Computed values

Task: estimate the DFT (PBEsol) result for Cl6In2Pb in R3, No. 146.
Answer: largest normal-mode wavenumber at the simulation cell's Brillouin-zone center 267.7 cm⁻¹

Task: estimate the hybrid DFT (HSE06) result for Ba2S6SnTi in R-3, No. 148.
Answer: largest normal-mode wavenumber at the simulation cell's Brillouin-zone center 387.1 cm⁻¹

Task: estimate the PET-OMAD-S (machine-learned potential) result for CdHgO2 in P4/mmm, No. 123.
Answer: largest normal-mode wavenumber at the simulation cell's Brillouin-zone center 351.1 cm⁻¹ and excess enthalpy over a mechanical mixture of Fm-3m CdO and Fm-3m HgO 6.687 meV atom⁻¹

Task: estimate the r2SCAN+D3(BJ) result for P2S in P21/m, No. 11.
Answer: largest normal-mode wavenumber at the simulation cell's Brillouin-zone center 497.4 cm⁻¹

Q: What does SevenNet-l3i5 (machine-learned potential) give for lutetium oxyfluoride (LuOF) in R-3m, No. 166?
A: The largest normal-mode wavenumber at the simulation cell's Brillouin-zone center is 580.5 cm⁻¹.

Q: What does hybrid DFT (HSE06) give for ScAsO4 in I41/a?
A: The largest normal-mode wavenumber at the simulation cell's Brillouin-zone center is 837.7 cm⁻¹.

Task: estimate the DFT (r2SCAN) result for Na2SnZrSe3S in Pm.
Answer: largest normal-mode wavenumber at the simulation cell's Brillouin-zone center 252.6 cm⁻¹ and excess enthalpy over a mechanical mixture of P2/m Na2SnZrSe4 and P2/m Na2SnZrS4 2.014 meV atom⁻¹

Task: estimate the PET-OMat-S+D3(BJ) (machine-learned potential) result for AlIn3Se8 in Cm, No. 8.
Answer: largest normal-mode wavenumber at the simulation cell's Brillouin-zone center 308.6 cm⁻¹